[GW (G₀W₀@PBE)] CsNbF6 (R-3), -1% uniaxial strain along [0001]: calculated direct gap E_g,dir = 9.684 eV
[PBE0@PBE] TaCl2I2 (Immm), strained +6.75% in shear between [010] and [100]: calculated direct gap E_g,dir = 2.631 eV